First-principles data

Within RPBE//r2SCAN+rVV10, a neutral C atom on Si's site in Br-covered Si(001)-2×1 (2.36 nm² cell) (remark: r2SCAN+rVV10 missed its lab check) is found to have a segregation energy from the ninth atomic layer to the top atomic layer (negative if favourable) of 0.57 eV, a segregation energy from the ninth atomic layer to the second atomic layer (negative if favourable) of -0.43 eV, a segregation energy from the ninth atomic layer to the third atomic layer (between the dimer rows) (negative if favourable) of 0.39 eV, a segregation energy from the ninth atomic layer to the third atomic layer (under a dimer row) (negative if favourable) of -0.39 eV, a segregation energy from the ninth atomic layer to the fourth atomic layer (between the dimer rows) (negative if favourable) of 0.25 eV and a segregation energy from the ninth atomic layer to the fourth atomic layer (under a dimer row) (negative if favourable) of -0.38 eV.

Within RPBE//r2SCAN+rVV10, a neutral Pb atom on Si's site in hydrogen-terminated Si(001)-2×1 surface (simulation cell of area 2.36 nm²) (remark: r2SCAN+rVV10 missed its lab check) is found to have a segregation energy from the ninth atomic layer to the top atomic layer (negative if favourable) of -0.24 eV, a segregation energy from the ninth atomic layer to the second atomic layer (negative if favourable) of -0.31 eV, a segregation energy from the ninth atomic layer to the third atomic layer (between the dimer rows) (negative if favourable) of -0.35 eV, a segregation energy from the ninth atomic layer to the third atomic layer (under a dimer row) (negative if favourable) of 0.05 eV, a segregation energy from the ninth atomic layer to the fourth atomic layer (between the dimer rows) (negative if favourable) of -0.28 eV and a segregation energy from the ninth atomic layer to the fourth atomic layer (under a dimer row) (negative if favourable) of 0.19 eV.

Within RPBE//r2SCAN+rVV10, a neutral Ge atom on Si's site in H-terminated Si(001)-(2×1) under −3.0% in-plane strain (surface supercell of 2.22 nm²) (remark: r2SCAN+rVV10 missed its lab check) is found to have a segregation energy from the ninth atomic layer to the top atomic layer (negative if favourable) of 0.05 eV, a segregation energy from the ninth atomic layer to the second atomic layer (negative if favourable) of -0.02 eV, a segregation energy from the ninth atomic layer to the third atomic layer (between the dimer rows) (negative if favourable) of -0.03 eV, a segregation energy from the ninth atomic layer to the third atomic layer (under a dimer row) (negative if favourable) of 0.02 eV, a segregation energy from the ninth atomic layer to the fourth atomic layer (between the dimer rows) (negative if favourable) of -0.04 eV and a segregation energy from the ninth atomic layer to the fourth atomic layer (under a dimer row) (negative if favourable) of 0.04 eV.

A neutral As atom on Si's site in H-covered Si(001)-2×1 (2.36 nm² cell) was studied in r2SCAN+rVV10 (remark: this method missed its lab check), where its segregation energy from the ninth atomic layer to the top atomic layer (negative if favourable) equals 0.38 eV, its segregation energy from the ninth atomic layer to the second atomic layer (negative if favourable) equals 0.00 eV, its segregation energy from the ninth atomic layer to the third atomic layer (between the dimer rows) (negative if favourable) equals 0.13 eV, its segregation energy from the ninth atomic layer to the third atomic layer (under a dimer row) (negative if favourable) equals -0.04 eV, its segregation energy from the ninth atomic layer to the fourth atomic layer (between the dimer rows) (negative if favourable) equals 0.08 eV and its segregation energy from the ninth atomic layer to the fourth atomic layer (under a dimer row) (negative if favourable) equals 0.01 eV.